Relaxed structures from a DFT study of Al(CH3CH(CH2)CH3)(dmap) adsorbed on Al-terminated NiAl(100)

They can include metastable forms and reference structures, such as a clean host or a free molecule. Learned potentials proposed many of the starting structures, and made any amorphous part.

A slab (Al73C9H21NNi54O), relaxed in rev-vdW-DF2 with the first 72 atoms held:
159
Lattice="12.2214 0 0 0 12.2214 0 0 0 27.5" pbc="T T F"
Al 2.037 0 6
Al 6.111 0 6
Al 10.184 0 6
Al 0 2.037 6
Al 4.074 2.037 6
Al 8.148 2.037 6
Al 2.037 4.074 6
Al 6.111 4.074 6
Al 10.184 4.074 6
Al 0 6.111 6
Al 4.074 6.111 6
Al 8.148 6.111 6
Al 2.037 8.148 6
Al 6.111 8.148 6
Al 10.184 8.148 6
Al 0 10.184 6
Al 4.074 10.184 6
Al 8.148 10.184 6
Ni 0 0 7.44
Ni 4.074 0 7.44
Ni 8.148 0 7.44
Ni 2.037 2.037 7.44
Ni 6.111 2.037 7.44
Ni 10.184 2.037 7.44
Ni 0 4.074 7.44
Ni 4.074 4.074 7.44
Ni 8.148 4.074 7.44
Ni 2.037 6.111 7.44
Ni 6.111 6.111 7.44
Ni 10.184 6.111 7.44
Ni 0 8.148 7.44
Ni 4.074 8.148 7.44
Ni 8.148 8.148 7.44
Ni 2.037 10.184 7.44
Ni 6.111 10.184 7.44
Ni 10.184 10.184 7.44
Al 2.037 0 8.881
Al 6.111 0 8.881
Al 10.184 0 8.881
Al 0 2.037 8.881
Al 4.074 2.037 8.881
Al 8.148 2.037 8.881
Al 2.037 4.074 8.881
Al 6.111 4.074 8.881
Al 10.184 4.074 8.881
Al 0 6.111 8.881
Al 4.074 6.111 8.881
Al 8.148 6.111 8.881
Al 2.037 8.148 8.881
Al 6.111 8.148 8.881
Al 10.184 8.148 8.881
Al 0 10.184 8.881
Al 4.074 10.184 8.881
Al 8.148 10.184 8.881
Ni 0 0 10.321
Ni 4.074 0 10.321
Ni 8.148 0 10.321
Ni 2.037 2.037 10.321
Ni 6.111 2.037 10.321
Ni 10.184 2.037 10.321
Ni 0 4.074 10.321
Ni 4.074 4.074 10.321
Ni 8.148 4.074 10.321
Ni 2.037 6.111 10.321
Ni 6.111 6.111 10.321
Ni 10.184 6.111 10.321
Ni 0 8.148 10.321
Ni 4.074 8.148 10.321
Ni 8.148 8.148 10.321
Ni 2.037 10.184 10.321
Ni 6.111 10.184 10.321
Ni 10.184 10.184 10.321
Al 2.031 0.005 11.77
Al 10.184 0.008 11.775
Al 0 2.044 11.766
Al 4.074 2.035 11.762
Al 8.144 2.023 11.777
Al 2.028 4.076 11.765
Al 6.115 4.081 11.785
Al 10.191 4.069 11.765
Al 0.007 6.11 11.761
Al 4.085 6.125 11.781
Al 8.136 6.12 11.793
Al 6.11 8.127 11.793
Al 2.062 8.156 11.783
Al 10.176 8.155 11.773
Al 4.081 10.177 11.799
Al 8.139 10.17 11.803
Al 12.213 10.19 11.776
Al 6.103 12.205 11.775
Ni -0.001 0.019 13.232
Ni 4.044 0.038 13.23
Ni 2.018 2.056 13.237
Ni 10.207 2.059 13.232
Ni 4.067 4.063 13.171
Ni 8.152 4.05 13.205
Ni 2.016 6.113 13.211
Ni 10.213 6.103 13.169
Ni 0.027 8.154 13.232
Ni 2.007 10.206 13.237
Ni 8.141 12.197 13.242
Ni 6.102 2.023 13.282
Ni 0.008 4.069 13.275
Ni 4.127 8.145 13.35
Ni 8.112 8.163 13.333
Ni 6.134 10.092 13.303
Ni 10.172 10.202 13.251
Ni 6.117 6.117 13.362
Al 2.024 0.017 14.644
Al 10.193 0.035 14.639
Al -0.001 2.038 14.642
Al 8.17 2.024 14.619
Al 4.047 2.07 14.62
Al 2.053 4.087 14.642
Al 10.176 4.093 14.641
Al 4.021 6.046 14.592
Al 8.22 6.059 14.623
Al 12.218 6.122 14.631
Al 10.205 8.126 14.569
Al 2.049 8.158 14.632
Al 4.044 10.234 14.619
Al 12.201 10.199 14.645
Al 6.091 12.172 14.563
Al 6.111 4.051 14.653
Al 6.116 8.105 14.779
Al 8.229 10.238 14.776
O 6.196 8.339 16.659
H 6.13 0.644 16.883
Al 7.126 9.94 17.062
H 4.244 6.444 17.226
H 8.806 7.327 17.176
H 6.713 6.452 17.336
C 6.163 7.338 17.709
H 9.973 8.552 17.724
H 4.89 10.876 17.786
H 8.321 0.307 17.996
C 6.136 0.413 17.979
C 9.138 7.914 18.044
C 4.741 6.95 18.068
C 5.913 11.124 18.134
H 4.034 0.966 18.167
H 7.674 1.926 18.334
H 4.152 7.842 18.331
H 5.162 2.323 18.416
C 7.503 0.85 18.501
N 8.035 8.766 18.546
C 5.01 1.245 18.595
H 9.481 7.226 18.837
H 4.74 6.251 18.919
C 6.869 7.931 18.938
H 5.912 10.88 19.216
H 9.352 10.199 19.361
H 6.168 8.585 19.48
H 7.582 0.661 19.587
H 7.185 7.121 19.621
H 4.963 1.081 19.685
C 8.531 9.552 19.698
H 7.726 10.178 20.099
H 8.905 8.88 20.489

A slab (Al73C9H21NNi54O), relaxed in rev-vdW-DF2 with the first 72 atoms held:
159
Lattice="12.2214 0 0 0 12.2214 0 0 0 27.5" pbc="T T F"
Al 2.037 0 6
Al 6.111 0 6
Al 10.184 0 6
Al 0 2.037 6
Al 4.074 2.037 6
Al 8.148 2.037 6
Al 2.037 4.074 6
Al 6.111 4.074 6
Al 10.184 4.074 6
Al 0 6.111 6
Al 4.074 6.111 6
Al 8.148 6.111 6
Al 2.037 8.148 6
Al 6.111 8.148 6
Al 10.184 8.148 6
Al 0 10.184 6
Al 4.074 10.184 6
Al 8.148 10.184 6
Ni 0 0 7.44
Ni 4.074 0 7.44
Ni 8.148 0 7.44
Ni 2.037 2.037 7.44
Ni 6.111 2.037 7.44
Ni 10.184 2.037 7.44
Ni 0 4.074 7.44
Ni 4.074 4.074 7.44
Ni 8.148 4.074 7.44
Ni 2.037 6.111 7.44
Ni 6.111 6.111 7.44
Ni 10.184 6.111 7.44
Ni 0 8.148 7.44
Ni 4.074 8.148 7.44
Ni 8.148 8.148 7.44
Ni 2.037 10.184 7.44
Ni 6.111 10.184 7.44
Ni 10.184 10.184 7.44
Al 2.037 0 8.881
Al 6.111 0 8.881
Al 10.184 0 8.881
Al 0 2.037 8.881
Al 4.074 2.037 8.881
Al 8.148 2.037 8.881
Al 2.037 4.074 8.881
Al 6.111 4.074 8.881
Al 10.184 4.074 8.881
Al 0 6.111 8.881
Al 4.074 6.111 8.881
Al 8.148 6.111 8.881
Al 2.037 8.148 8.881
Al 6.111 8.148 8.881
Al 10.184 8.148 8.881
Al 0 10.184 8.881
Al 4.074 10.184 8.881
Al 8.148 10.184 8.881
Ni 0 0 10.321
Ni 4.074 0 10.321
Ni 8.148 0 10.321
Ni 2.037 2.037 10.321
Ni 6.111 2.037 10.321
Ni 10.184 2.037 10.321
Ni 0 4.074 10.321
Ni 4.074 4.074 10.321
Ni 8.148 4.074 10.321
Ni 2.037 6.111 10.321
Ni 6.111 6.111 10.321
Ni 10.184 6.111 10.321
Ni 0 8.148 10.321
Ni 4.074 8.148 10.321
Ni 8.148 8.148 10.321
Ni 2.037 10.184 10.321
Ni 6.111 10.184 10.321
Ni 10.184 10.184 10.321
Al 10.178 0.005 11.765
Al 4.074 2.039 11.762
Al 8.148 2.03 11.766
Al 0.004 2.05 11.777
Al 2.045 4.09 11.775
Al 6.116 4.068 11.77
Al 10.184 4.066 11.775
Al 0.009 6.125 11.803
Al 4.066 6.117 11.799
Al 8.156 6.106 11.776
Al 6.085 8.139 11.783
Al 10.193 8.14 11.772
Al 2.038 8.169 11.793
Al 0.012 10.175 11.793
Al 4.062 10.169 11.781
Al 8.14 10.185 11.761
Al 2.033 12.214 11.786
Al 6.12 12.219 11.765
Ni 4.081 0.01 13.17
Ni 12.217 0.024 13.207
Ni 6.131 2.018 13.237
Ni 10.163 2.014 13.233
Ni 4.103 4.035 13.234
Ni 0.005 4.098 13.239
Ni 8.148 4.055 13.23
Ni 6.14 6.09 13.237
Ni 8.12 8.141 13.234
Ni 6.131 10.182 13.211
Ni 10.155 10.193 13.166
Ni 8.14 0.005 13.275
Ni 2.046 2.05 13.28
Ni 10.196 6.093 13.251
Ni 2.014 6.204 13.304
Ni 0.036 8.132 13.334
Ni 4.02 8.15 13.351
Ni 2.03 10.178 13.364
Al 4.101 2.001 14.619
Al 8.148 2.037 14.642
Al 12.2 2.052 14.62
Al 10.175 4.039 14.64
Al 2.053 4.123 14.563
Al 6.125 4.057 14.644
Al 4.103 6.061 14.619
Al 8.167 6.095 14.645
Al 6.097 8.137 14.633
Al 10.164 8.17 14.568
Al 4.126 10.248 14.592
Al 8.151 10.174 14.63
Al 12.146 10.235 14.624
Al 6.095 12.208 14.642
Al 10.193 12.201 14.641
Al 2.037 0.023 14.653
Al 12.141 6.054 14.775
Al 2.03 8.191 14.781
O 1.944 7.959 16.661
H 2.078 3.433 16.879
Al 1.034 6.344 17.057
H 11.52 8.921 17.178
H 3.834 9.917 17.225
H 1.367 9.833 17.328
H 10.381 7.668 17.724
C 1.942 8.965 17.707
H 3.286 5.447 17.773
C 2.074 3.666 17.975
H 12.108 3.73 18.005
C 11.202 8.324 18.045
C 2.269 5.18 18.126
C 3.351 9.399 18.069
H 4.186 3.153 18.151
H 0.568 2.124 18.34
H 3.967 8.527 18.337
H 3.087 1.776 18.413
C 0.718 3.203 18.506
N 0.103 7.497 18.545
C 3.219 2.857 18.586
H 10.844 9.003 18.84
C 1.251 8.357 18.936
H 3.327 10.102 18.916
H 2.27 5.427 19.208
H 11.041 6.034 19.36
H 1.966 7.718 19.477
H 0.642 3.392 19.591
H 0.917 9.16 19.619
H 3.272 3.027 19.675
C 11.848 6.699 19.697
H 0.445 6.091 20.096
H 11.46 7.362 20.488

A slab (Al73C9H21NNi54O), relaxed in rev-vdW-DF2 with the first 72 atoms held:
159
Lattice="12.2214 0 0 0 12.2214 0 0 0 27.5" pbc="T T F"
Al 2.037 0 6
Al 6.111 0 6
Al 10.184 0 6
Al 0 2.037 6
Al 4.074 2.037 6
Al 8.148 2.037 6
Al 2.037 4.074 6
Al 6.111 4.074 6
Al 10.184 4.074 6
Al 0 6.111 6
Al 4.074 6.111 6
Al 8.148 6.111 6
Al 2.037 8.148 6
Al 6.111 8.148 6
Al 10.184 8.148 6
Al 0 10.184 6
Al 4.074 10.184 6
Al 8.148 10.184 6
Ni 0 0 7.44
Ni 4.074 0 7.44
Ni 8.148 0 7.44
Ni 2.037 2.037 7.44
Ni 6.111 2.037 7.44
Ni 10.184 2.037 7.44
Ni 0 4.074 7.44
Ni 4.074 4.074 7.44
Ni 8.148 4.074 7.44
Ni 2.037 6.111 7.44
Ni 6.111 6.111 7.44
Ni 10.184 6.111 7.44
Ni 0 8.148 7.44
Ni 4.074 8.148 7.44
Ni 8.148 8.148 7.44
Ni 2.037 10.184 7.44
Ni 6.111 10.184 7.44
Ni 10.184 10.184 7.44
Al 2.037 0 8.881
Al 6.111 0 8.881
Al 10.184 0 8.881
Al 0 2.037 8.881
Al 4.074 2.037 8.881
Al 8.148 2.037 8.881
Al 2.037 4.074 8.881
Al 6.111 4.074 8.881
Al 10.184 4.074 8.881
Al 0 6.111 8.881
Al 4.074 6.111 8.881
Al 8.148 6.111 8.881
Al 2.037 8.148 8.881
Al 6.111 8.148 8.881
Al 10.184 8.148 8.881
Al 0 10.184 8.881
Al 4.074 10.184 8.881
Al 8.148 10.184 8.881
Ni 0 0 10.321
Ni 4.074 0 10.321
Ni 8.148 0 10.321
Ni 2.037 2.037 10.321
Ni 6.111 2.037 10.321
Ni 10.184 2.037 10.321
Ni 0 4.074 10.321
Ni 4.074 4.074 10.321
Ni 8.148 4.074 10.321
Ni 2.037 6.111 10.321
Ni 6.111 6.111 10.321
Ni 10.184 6.111 10.321
Ni 0 8.148 10.321
Ni 4.074 8.148 10.321
Ni 8.148 8.148 10.321
Ni 2.037 10.184 10.321
Ni 6.111 10.184 10.321
Ni 10.184 10.184 10.321
Al 10.177 0.005 11.765
Al 4.073 2.039 11.762
Al 8.147 2.03 11.766
Al 0.004 2.053 11.776
Al 2.044 4.091 11.776
Al 6.117 4.069 11.769
Al 10.185 4.066 11.775
Al 0.009 6.125 11.803
Al 4.065 6.119 11.8
Al 8.155 6.105 11.776
Al 6.084 8.139 11.783
Al 10.192 8.142 11.771
Al 2.038 8.168 11.793
Al 0.011 10.175 11.791
Al 4.062 10.171 11.782
Al 8.14 10.185 11.761
Al 2.034 12.215 11.785
Al 6.118 12.219 11.766
Ni 4.08 0.013 13.175
Ni 12.216 0.025 13.199
Ni 6.129 2.019 13.238
Ni 10.161 2.014 13.231
Ni 4.105 4.038 13.225
Ni 0.007 4.099 13.249
Ni 8.148 4.054 13.232
Ni 6.138 6.09 13.241
Ni 10.195 6.093 13.244
Ni 8.118 8.141 13.231
Ni 6.131 10.183 13.209
Ni 10.155 10.193 13.171
Ni 8.14 0.005 13.274
Ni 2.045 2.052 13.283
Ni 2.011 6.205 13.309
Ni 0.035 8.135 13.328
Ni 4.019 8.15 13.353
Ni 2.031 10.179 13.36
Al 4.099 2.009 14.622
Al 8.148 2.036 14.642
Al 12.198 2.047 14.617
Al 10.174 4.04 14.637
Al 2.06 4.124 14.565
Al 6.122 4.057 14.644
Al 4.101 6.061 14.623
Al 8.169 6.096 14.645
Al 6.098 8.139 14.632
Al 10.163 8.167 14.566
Al 4.126 10.249 14.592
Al 8.149 10.173 14.631
Al 12.149 10.239 14.617
Al 6.095 12.208 14.642
Al 10.193 12.203 14.641
Al 2.033 0.023 14.652
Al 12.135 6.063 14.774
Al 2.028 8.193 14.781
O 1.935 7.973 16.663
H 1.91 3.457 16.895
Al 0.979 6.39 17.071
H 11.549 9.031 17.162
H 3.899 9.855 17.227
H 1.428 9.871 17.319
H 10.362 7.823 17.708
C 1.967 8.983 17.705
H 3.191 5.412 17.816
C 1.9 3.683 17.992
H 11.939 3.846 17.989
C 11.204 8.451 18.03
C 3.39 9.364 18.071
H 3.983 3.073 18.198
C 2.159 5.186 18.156
H 0.318 2.21 18.325
H 3.969 8.47 18.35
H 2.817 1.746 18.428
C 0.516 3.28 18.499
N 0.072 7.587 18.541
C 2.996 2.818 18.614
H 10.867 9.147 18.819
C 1.247 8.409 18.933
H 3.39 10.074 18.913
H 2.158 5.427 19.239
H 10.952 6.179 19.358
H 1.937 7.748 19.483
H 0.431 3.467 19.584
H 0.938 9.227 19.609
H 3.038 2.975 19.706
C 11.781 6.815 19.696
H 0.353 6.18 20.104
H 11.414 7.499 20.479

A slab (Al73C9H21NNi54O), relaxed in rev-vdW-DF2 with the first 72 atoms held:
159
Lattice="12.2214 0 0 0 12.2214 0 0 0 27.5" pbc="T T F"
Al 2.037 0 6
Al 6.111 0 6
Al 10.184 0 6
Al 0 2.037 6
Al 4.074 2.037 6
Al 8.148 2.037 6
Al 2.037 4.074 6
Al 6.111 4.074 6
Al 10.184 4.074 6
Al 0 6.111 6
Al 4.074 6.111 6
Al 8.148 6.111 6
Al 2.037 8.148 6
Al 6.111 8.148 6
Al 10.184 8.148 6
Al 0 10.184 6
Al 4.074 10.184 6
Al 8.148 10.184 6
Ni 0 0 7.44
Ni 4.074 0 7.44
Ni 8.148 0 7.44
Ni 2.037 2.037 7.44
Ni 6.111 2.037 7.44
Ni 10.184 2.037 7.44
Ni 0 4.074 7.44
Ni 4.074 4.074 7.44
Ni 8.148 4.074 7.44
Ni 2.037 6.111 7.44
Ni 6.111 6.111 7.44
Ni 10.184 6.111 7.44
Ni 0 8.148 7.44
Ni 4.074 8.148 7.44
Ni 8.148 8.148 7.44
Ni 2.037 10.184 7.44
Ni 6.111 10.184 7.44
Ni 10.184 10.184 7.44
Al 2.037 0 8.881
Al 6.111 0 8.881
Al 10.184 0 8.881
Al 0 2.037 8.881
Al 4.074 2.037 8.881
Al 8.148 2.037 8.881
Al 2.037 4.074 8.881
Al 6.111 4.074 8.881
Al 10.184 4.074 8.881
Al 0 6.111 8.881
Al 4.074 6.111 8.881
Al 8.148 6.111 8.881
Al 2.037 8.148 8.881
Al 6.111 8.148 8.881
Al 10.184 8.148 8.881
Al 0 10.184 8.881
Al 4.074 10.184 8.881
Al 8.148 10.184 8.881
Ni 0 0 10.321
Ni 4.074 0 10.321
Ni 8.148 0 10.321
Ni 2.037 2.037 10.321
Ni 6.111 2.037 10.321
Ni 10.184 2.037 10.321
Ni 0 4.074 10.321
Ni 4.074 4.074 10.321
Ni 8.148 4.074 10.321
Ni 2.037 6.111 10.321
Ni 6.111 6.111 10.321
Ni 10.184 6.111 10.321
Ni 0 8.148 10.321
Ni 4.074 8.148 10.321
Ni 8.148 8.148 10.321
Ni 2.037 10.184 10.321
Ni 6.111 10.184 10.321
Ni 10.184 10.184 10.321
Al 2.029 0.003 11.77
Al 10.182 0.002 11.777
Al 0.003 2.041 11.765
Al 4.075 2.039 11.764
Al 8.145 2.026 11.779
Al 2.033 4.074 11.765
Al 6.117 4.082 11.786
Al 10.193 4.064 11.763
Al 0.014 6.111 11.76
Al 4.086 6.123 11.787
Al 8.138 6.12 11.786
Al 6.106 8.131 11.784
Al 2.052 8.155 11.786
Al 10.18 8.155 11.779
Al 4.076 10.181 11.793
Al 8.141 10.179 11.799
Al 12.21 10.183 11.78
Al 6.104 12.211 11.775
Ni 10.221 6.094 13.148
Ni 4.041 0.039 13.22
Ni 12.218 0.013 13.223
Ni 2.021 2.054 13.242
Ni 10.208 2.052 13.228
Ni 4.071 4.069 13.183
Ni 8.159 4.057 13.217
Ni 2.026 6.107 13.208
Ni 2.003 10.198 13.249
Ni 8.139 12.201 13.249
Ni 6.106 2.034 13.284
Ni 0.017 4.062 13.273
Ni 0.016 8.148 13.265
Ni 4.112 8.146 13.322
Ni 8.11 8.178 13.296
Ni 6.132 10.109 13.29
Ni 10.164 10.189 13.262
Ni 6.121 6.121 13.351
Al 2.022 0.014 14.64
Al 10.193 0.029 14.64
Al -0.001 2.028 14.639
Al 8.174 2.027 14.623
Al 4.053 2.064 14.623
Al 2.06 4.088 14.64
Al 10.186 4.09 14.634
Al 4.026 6.059 14.632
Al 8.236 6.083 14.606
Al 12.217 6.11 14.627
Al 2.056 8.145 14.64
Al 10.177 8.105 14.603
Al 4.046 10.235 14.608
Al 12.193 10.2 14.645
Al 6.085 12.181 14.565
Al 6.115 4.065 14.653
Al 6.11 8.118 14.73
Al 8.218 10.238 14.787
O 6.195 8.318 16.595
H 6.398 0.662 16.935
H 6.165 6.296 17.057
Al 7.103 9.902 17.08
H 8.345 6.938 17.42
H 9.862 8.594 17.375
C 6.243 7.264 17.59
H 4.913 11.02 17.721
C 6.339 0.403 18.021
H 4.129 7.21 17.963
H 8.496 0.039 18.098
C 5.936 11.146 18.129
H 4.313 1.199 18.167
C 7.651 7.309 18.194
C 9.56 8.82 18.408
H 8.035 1.709 18.481
H 5.586 2.402 18.495
C 5.054 7.4 18.528
N 8.083 8.702 18.535
C 7.73 0.657 18.601
C 5.301 1.345 18.632
H 9.864 9.85 18.642
H 4.976 8.41 18.956
H 7.738 6.652 19.077
H 10.062 8.122 19.1
H 5.859 10.879 19.2
H 5.118 6.665 19.344
H 7.749 0.422 19.68
H 5.197 1.155 19.714
C 7.721 9.039 19.935
H 6.646 8.922 20.093
H 7.999 10.08 20.142
H 8.264 8.373 20.627

A slab (Al73C9H21NNi54O), relaxed in rev-vdW-DF2 with the first 72 atoms held:
159
Lattice="12.2214 0 0 0 12.2214 0 0 0 27.5" pbc="T T F"
Al 2.037 0 6
Al 6.111 0 6
Al 10.184 0 6
Al 0 2.037 6
Al 4.074 2.037 6
Al 8.148 2.037 6
Al 2.037 4.074 6
Al 6.111 4.074 6
Al 10.184 4.074 6
Al 0 6.111 6
Al 4.074 6.111 6
Al 8.148 6.111 6
Al 2.037 8.148 6
Al 6.111 8.148 6
Al 10.184 8.148 6
Al 0 10.184 6
Al 4.074 10.184 6
Al 8.148 10.184 6
Ni 0 0 7.44
Ni 4.074 0 7.44
Ni 8.148 0 7.44
Ni 2.037 2.037 7.44
Ni 6.111 2.037 7.44
Ni 10.184 2.037 7.44
Ni 0 4.074 7.44
Ni 4.074 4.074 7.44
Ni 8.148 4.074 7.44
Ni 2.037 6.111 7.44
Ni 6.111 6.111 7.44
Ni 10.184 6.111 7.44
Ni 0 8.148 7.44
Ni 4.074 8.148 7.44
Ni 8.148 8.148 7.44
Ni 2.037 10.184 7.44
Ni 6.111 10.184 7.44
Ni 10.184 10.184 7.44
Al 2.037 0 8.881
Al 6.111 0 8.881
Al 10.184 0 8.881
Al 0 2.037 8.881
Al 4.074 2.037 8.881
Al 8.148 2.037 8.881
Al 2.037 4.074 8.881
Al 6.111 4.074 8.881
Al 10.184 4.074 8.881
Al 0 6.111 8.881
Al 4.074 6.111 8.881
Al 8.148 6.111 8.881
Al 2.037 8.148 8.881
Al 6.111 8.148 8.881
Al 10.184 8.148 8.881
Al 0 10.184 8.881
Al 4.074 10.184 8.881
Al 8.148 10.184 8.881
Ni 0 0 10.321
Ni 4.074 0 10.321
Ni 8.148 0 10.321
Ni 2.037 2.037 10.321
Ni 6.111 2.037 10.321
Ni 10.184 2.037 10.321
Ni 0 4.074 10.321
Ni 4.074 4.074 10.321
Ni 8.148 4.074 10.321
Ni 2.037 6.111 10.321
Ni 6.111 6.111 10.321
Ni 10.184 6.111 10.321
Ni 0 8.148 10.321
Ni 4.074 8.148 10.321
Ni 8.148 8.148 10.321
Ni 2.037 10.184 10.321
Ni 6.111 10.184 10.321
Ni 10.184 10.184 10.321
Al 6.103 0 11.745
Al 2.023 -0.001 11.806
Al -0.001 2.005 11.778
Al 4.076 2.043 11.767
Al 8.138 2.039 11.756
Al 2.04 4.099 11.757
Al 6.121 4.068 11.779
Al 10.167 4.061 11.761
Al 4.089 6.125 11.784
Al 8.143 6.095 11.788
Al 12.212 6.141 11.786
Al 6.104 8.134 11.774
Al 10.194 8.146 11.792
Al 2.032 8.2 11.778
Al 0.001 10.191 11.82
Al 4.057 10.184 11.787
Al 8.181 10.165 11.771
Al 10.203 12.189 11.777
Ni 0.003 4.074 13.142
Ni 2.044 6.201 13.142
Ni 4.105 0.028 13.209
Ni 6.13 2.006 13.244
Ni 10.157 2.007 13.171
Ni 2.031 2.111 13.23
Ni 4.063 4.093 13.185
Ni 10.19 6.035 13.244
Ni 8.123 8.137 13.236
Ni 6.147 10.184 13.178
Ni 8.119 12.209 13.153
Ni 8.145 4.033 13.293
Ni 6.099 6.085 13.279
Ni 4.065 8.127 13.289
Ni 0.031 8.174 13.358
Ni 2.002 10.214 13.398
Ni 10.223 10.16 13.379
Ni 12.201 12.195 13.391
Al 10.091 0.033 14.591
Al 2.094 0.103 14.624
Al 8.152 1.988 14.641
Al 4.08 2.076 14.619
Al 12.198 2.09 14.62
Al 6.083 4.035 14.636
Al 10.216 4.008 14.636
Al 2.021 4.141 14.624
Al 8.143 6.085 14.637
Al 10.159 8.053 14.573
Al 6.1 8.152 14.626
Al 4.135 10.221 14.586
Al 8.131 10.183 14.634
Al 6.128 12.197 14.628
Al 0.009 6.029 14.678
Al 4.082 6.037 14.745
Al 2.079 8.173 14.677
Al 12.218 10.182 14.802
O 1.953 7.837 16.51
Al 2.076 5.918 16.6
H 2.118 10.644 16.904
N 0.065 10.154 17.015
H 10.749 11.62 17.138
H 0.191 0.056 17.153
H 11.715 8.107 17.201
H 10.376 9.29 17.273
H 4.104 9.283 17.462
C 1.465 10.029 17.549
C 11.771 11.461 17.513
H 3.791 3.669 17.616
C 11.413 9.092 17.581
C 2.044 8.629 17.713
H 1.305 3.377 17.78
C 3.488 8.733 18.192
H 3.92 7.73 18.316
C 1.783 5.364 18.495
H 1.459 8.085 18.475
H 3.367 2.247 18.597
C 3.305 3.346 18.552
C 1.856 3.831 18.632
H 1.482 10.48 18.559
H 11.755 11.458 18.617
H 11.465 9.104 18.684
H 0.772 5.714 18.784
H 2.49 5.831 19.207
H 3.539 9.255 19.16
H 3.894 3.754 19.391
C 1.187 3.335 19.918
H 1.231 2.235 19.994
H 0.129 3.637 19.957
H 1.692 3.754 20.804
